PBEsol on rescaled r2SCAN geometries gives B trapped at a vacancy of Si in Ni3Si [Pm-3m] (B next to 12 Ni, including the vacancy's formation, B taken from B2H6 with release of H2, removed Si referred to the pure element) (remark: not checked against measurements) a dissolution energy neglecting zero-point vibrations of 2.64 eV and a solution energy E$_{sol}$ with r²SCAN ZPE of 2.24 eV.

CCSD(T)//ωB97X-D3(BJ) gives the gas-phase dissociation WO2Me → WO2 + CH3 (remark: not checked against measurements; some of this molecule's thresholds have a large triples correction) an energy required to break the bond at T = 0 K of 3.27 eV.

PBEsol ΔSCF on r2SCAN+rVV10 geometries predicts that an O atom (bonded to 2 Si of the surface) of reacted N2O (split into N2 (with no bond to the surface) and O (on Si)) on Si$_{0.5}$Ge$_{0.5}$(100)(2×1) surface with one hydrogen atom bonded to each end of every dimer (adsorbate coverage of 0.82 per nm²) (remark: one random arrangement of the alloy; other products may be lower) has an O 1s binding energy (referenced to the vacuum level of the adsorbate-free surface, calibrated to one measured line) of 535.88 eV.

r2SCAN+rVV10 with HSE06 band edges gives substitutional germanium on the selenium site in wurtzite CdSe (remark: may be too deep) a zero-phonon line (ZPL) for electron capture at q = +1 of 0.92 eV, a structural relaxation energy after a defect of charge +1 captures an electron of 0.37 eV, a mean phonon energy of the q → q − 1 electron-capture transition with q = +1 of 14 meV, a lower bound on the Huang–Rhys factor S for electron capture in charge state +1 of 26.8, a classical ΔE$_{b}$ for nonradiative electron capture at charge +1 of 0.20 eV and a 300 K emission peak width (FWHM) for capture of a CBM electron by the +1 charge state of 0.33 eV.

r2SCAN+rVV10 gives the reaction Si-O + H2O → Si-OH + H-O of one molecule with one Si-O bond in HfSiO$_{4}$ in the amorphous state (attack on Si bonded to 4 O, cleaving one 1.68 Å bond to O that bridges 2 Si at 130°, site chosen for low product energy) (remark: barely checked against measurements; a learned potential made the glass; other bonds change too; probably about 0.2 eV too low, to judge by coupled cluster on molecules; the search is unsure in glasses with a metal; includes the molecule's move from another atom, where it may react more easily) an E$_{TS}$ − E(lowest state of the molecule beside the bond) of 3.15 eV.

transition-state theory with Eckart tunneling on ωB97M-V//ωB97X-D3(BJ) predicts that the vapor-phase conversion of RhCl(CO) into RhH$_{2}$Cl(CO) via H$_{2}$ oxidative addition (remark: this method missed its lab check on rates; spin-contaminated; needs a change of spin, so may be far slower; may be far slower at low pressure) has a log10 k$_{HPL}$ (singlet pathway, T = 100 °C, k in cm³/molecule/s) of -11.7, a log10 k$_{HPL}$ (singlet pathway, T = 200 °C, k in cm³/molecule/s) of -11.0, a log10 k$_{HPL}$ (singlet pathway, T = 300 °C, k in cm³/molecule/s) of -10.6 and a log10 k$_{HPL}$ (singlet pathway, T = 400 °C, k in cm³/molecule/s) of -10.2.

DFT (r2SCAN) predicts that slip by 1/2[1-10] on (110) in ZrN [Fm-3m] (under 2% compressive biaxial strain in the plane) has a Burgers vector magnitude of the slip of 3.178 Å.

r2SCAN-D4//PBE0-D3(BJ) predicts that the gas-phase reaction Co(SiH3)(CO)4 → Co(CO)4 + SiH3 (remark: not checked against measurements) has a bond dissociation enthalpy (BDE) at 298 K of 242.7 kJ/mol.

scalar-relativistic r2SCAN gives an isolated neutral Sc–I atom pair (lowest state found, a positive value means I is the positive end of the dipole) a μ at 1.2 Å separation of 0.21 D, a μ at 1.3 Å separation of -0.14 D, a μ at 1.4 Å separation of -0.60 D, a μ at 1.5 Å separation of -1.80 D, a μ at 1.6 Å separation of -2.67 D and a μ at 1.8 Å separation of -1.96 D.

RPBE gives the Σ33 [1$\bar{1}$0](118) symmetrical tilt grain boundary in face-centered cubic aluminum (remark: not checked against measurements) a work of separation of 1.31 J/m2.

HISS predicts that an O vacancy with added 2 F near the interface of amorphous Al2O3 on amorphous InGaZnO4 (0.2 Å into the amorphous InGaZnO4 from interface 1) (remark: one site in one model; shallow levels aren't counted) has a thermodynamically stable charge state with E$_{F}$ at the valence band maximum of amorphous InGaZnO$_{4}$ of 2 e and a stable defect charge for the Fermi level at the bottom of the conduction band of amorphous InGaZnO$_{4}$ of 0.00 e.

DFT (r2SCAN) gives an O atom (bonded to 3 In and 1 Ga; 3.91 Å from the defect) at an O vacancy (charge 0; the missing O was bonded to 2 In and 1 Zn; nearest metals In at 1.8 Å, Zn at 2.1 Å, In at 2.5 Å, Ga at 3.1 Å and Ga at 3.6 Å) in InGaZnO$_{4}$ in a low-density amorphous state at 5.24 g/cm³ (remark: not checked against measurements; a learned potential made the glass; with the core hole its sign may differ) an initial-state O 1s binding energy relative to the average for oxygen in the defect-free film of 0.39 eV and a ΔE$_{B}$(O 1s, initial state) with respect to the same site in the defect-free cell of 0.06 eV.